Compound	Case	Functional	Remark	Result
gaseous Ru(allyl)Cl(CO)3⁺	doublet, cation of: (allyl)tricarbonylchlororuthenium	ωB97X-D3(BJ)	-	shortest Ru–C bond length (central atom to ligand) 1.987 Å; longest Ru–C distance from the central atom to a ligand 2.275 Å; distance between the ruthenium and chlorine atoms 2.268 Å; min ∠C-Ru-C 91 deg; max. bond angle C-Ru-C 171 deg; C-Ru-Cl bond angle (min.) 85 deg
gaseous Ru(C6H6)(cod)⁻	doublet, anion of: (benzene)(1,5-cyclooctadiene)ruthenium	ωB97X-D3(BJ)	the ion is at best metastable	shortest Ru–C bond length (central atom to ligand) 2.081 Å; longest Ru–C distance from the central atom to a ligand 2.594 Å; C6H6-Ru-cod angle 176 degrees
gaseous Ru(allyl)Br	name: (allyl)bromoruthenium	ωB97X-D3(BJ)	-	shortest Ru–C bond length (central atom to ligand) 2.096 Å; longest Ru–C distance from the central atom to a ligand 2.104 Å; distance between the ruthenium and bromine atoms 2.413 Å; Br-Ru-allyl angle 170 degrees
gaseous Ru(CO)2(PMe3)	name: dicarbonyl(trimethylphosphine)ruthenium	ωB97X-D3(BJ)	-	shortest Ru–C bond length (central atom to ligand) 1.781 Å; longest Ru–C distance from the central atom to a ligand 1.899 Å; distance between the ruthenium and phosphorus atoms 2.356 Å; carbon–ruthenium–carbon angle 89 deg; C-Ru-P bond angle (min.) 87 deg; largest ∠C–Ru–P 176 deg
gaseous RuCpMe⁻	doublet, anion of: (cyclopentadienyl)(methyl)ruthenium	ωB97X-D3(BJ)	a ground state's spin is unsure	shortest Ru–C bond length (central atom to ligand) 2.121 Å; longest Ru–C distance from the central atom to a ligand 2.320 Å; C–Ru–Cg angle (Cg = Cp ring centroid) 141 deg
gaseous Ru(allyl)Br⁺	quartet, cation of: (allyl)bromoruthenium	ωB97X-D3(BJ)	a ground state's spin is unsure	shortest Ru–C bond length (central atom to ligand) 2.142 Å; longest Ru–C distance from the central atom to a ligand 2.193 Å; distance between the ruthenium and bromine atoms 2.309 Å; Br-Ru-allyl angle 158 degrees
gaseous Ru(MeCp)H⁺	doublet, cation of: hydrido(methylcyclopentadienyl)ruthenium	ωB97X-D3(BJ)	-	shortest Ru–C bond length (central atom to ligand) 2.090 Å; longest Ru–C distance from the central atom to a ligand 2.289 Å; distance from central Ru to ligand H 1.588 Å; H-Ru-MeCp angle 114 degrees
gaseous Ru(CO)3(NMe3)⁺	doublet, cation of: tricarbonyl(trimethylamine)ruthenium	ωB97X-D3(BJ)	-	shortest Ru–C bond length (central atom to ligand) 1.923 Å; longest Ru–C distance from the central atom to a ligand 1.990 Å; distance between the ruthenium and nitrogen atoms 2.189 Å; min ∠C-Ru-C 88 deg; max. bond angle C-Ru-C 176 deg; C-Ru-N bond angle (min.) 91 deg